{"compound": "InCo2La5", "space_group": "Immm, #71", "method": "r2SCAN meta-GGA", "avg. Bader charge (La) [e]": 0.88, "avg. Bader charge (Co) [e]": -1.50, "avg. Bader charge (In) [e]": -1.41}
{"compound": "AlPdBaSi2", "space_group": "I-4m2, #119", "method": "r2SCAN meta-GGA", "avg. Bader charge (Ba) [e]": 1.17, "avg. Bader charge (Pd) [e]": -0.77, "avg. Bader charge (Al) [e]": 1.69, "avg. Bader charge (Si) [e]": -1.04}